Computed values

When BaPb2Cl6 [P3] is calculated with r²SCAN+rVV10, the net magnetic moment is 0.00 μB/atom.
When CdLiCsSe2 [I-4m2, #119] is calculated with r2SCAN, the density is 4.74 g/cm³, the energy above competing phases is -39 meV/atom and the cohesive energy is 2.93 eV/atom.
When Bi3MgYbLi5 [I4mm, #107] is calculated with r2SCAN, the volume is 22.3 Å³/atom.
We ran r²SCAN linear response, Monte Carlo on Fe4Ac3LaO12 [Pm, #6] and found that its Néel temperature by linear response is 694 K.